First-principles data

| Compound | Symmetry | System | Functional | Remark | Result |
|---|---|---|---|---|---|
| gaseous TaEtCl2 | - | name: dichloro(ethyl)tantalum | B2GP-PLYP-D3(BJ)//ωB97X-D3(BJ) | the singlet is spin-contaminated, so the true gap may differ much; a ground state's spin is unsure | Eel(S = 0) − Eel(S = 1) 0.03 eV |
| NMe3 adsorbed on bare cubic TaN(100), distorted | - | undissociated, 0.65 molecules/nm² | r²SCAN+rVV10 | the thin slab distorts; the surface is metastable, as it has a lower form | shortest interfacial N-Ta bond, adsorbate N to substrate Ta 2.43 angstrom; largest-magnitude change in C-N bond length on adsorption (signed) 0.030 angstrom |
| monoclinic hafnium(IV) oxide | No. 14 | Mo at the Hf position (MoHf), spin magnetic moments of 2 and 3 μB in charge states 0 and -1, respectively | HISS | such values missed their lab check | structural relaxation energy of the q = 0 state from the atomic positions of the q = -1 state 1.39 eV; electron–phonon coupling strength (Huang–Rhys factor) in charge state 0, from the geometry of charge state -1 32; ħΩ (charge 0, 0/-1 configuration coordinate) 39 meV; structural relaxation energy of the q = -1 state from the atomic positions of the q = 0 state 1.54 eV; electron–phonon coupling strength (Huang–Rhys factor) in charge state -1, from the geometry of charge state 0 43; ħΩ (charge -1, 0/-1 configuration coordinate) 32 meV |
| B diffusing outward at the Mo(110) surface | - | initial state: most stable subsurface site down to 2.15 Å, final state: most stable surface site, 1.8 B atoms nm⁻² | BEEF-vdW + harmonic transition-state theory on rescaled rev-vdW-DF2 geometries and vibrations | not checked against measurements | lg(k/s⁻¹) at 200 °C 8.4; lg(k/s⁻¹) at 300 °C 9.2; lg(k/s⁻¹) at 400 °C 9.8 |
| OH-terminated amorphous SiO2 (4.1 OH nm⁻²) | - | C atom (in a molecule with no bond to the surface; bonded to N and 2 C; C-N 1.36 Å, C-C 1.39 to 1.41 Å) of intact adsorbed benzotriazole, adsorbed at an areal density of 0.69/nm² | PBEsol ΔSCF on r²SCAN+rVV10 geometries | not checked against measurements; one small patch, and a learned potential made the glass; the surface is metastable, as it has a lower form | core-level C 1s binding-energy shift (relative to C bonded to N and 2 C in gaseous benzotriazole, 1.36, 1.39 and 1.41 Å from its heavy neighbours) -0.29 eV |
| α-Al2O3 | R-3c | N on O's site next to a vacancy of O, charge 0, spin 1/2, about C1 symmetry, nucleus: O with 4 Al at 1.85 to 1.98 Å, 1.85 Å from the atom with the most spin | PBEsol on HSE06 geometries | - | isotropic ¹⁷O HFCC -14.5 MHz; uniaxial hyperfine constant b of the oxygen-17 nucleus (A∥ = a + 2b) -3.03 MHz; oxygen-17 quadrupole coupling constant (QCC) 2.13 MHz; spin-up minus spin-down electron count in the atom's Voronoi cell 0.023 electrons |
| zinc blende boron monoarsenide | - | H interstitial (H_{i}), 1 × 10²⁰ cm⁻³ neutral defects, each with 1 unpaired spin | HSE06 (partly with r²SCAN force constants) + T-matrix and Boltzmann transport | the same calculation in r2SCAN missed its lab check; leaves out scattering by the defect's spin or reorientation; from a small supercell, whose images affect the defect strongly; rough, as an atom is too loosely held to be harmonic | phonon thermal conductivity at room temperature including only the defect's force-constant perturbation and not its mass 204 W/mK |
| clean Cu(111) | - | Hf atom (in Cl3Hf; bonded to 3 Cl, and to Cu of the surface) of the adsorbed product of the step HfCl4 → HfCl3* + Cl*, adsorbed at an areal density of 1.14/nm² | PBEsol ΔSCF on r²SCAN+rVV10 geometries | not checked against measurements; the product may have lower forms; less sure for a transition metal in a compound | Hf 4f7/2 CLS relative to Hf coordinated to 4 Cl in an isolated HfCl4 molecule, with the pre-adsorption surface work function added -3.09 eV |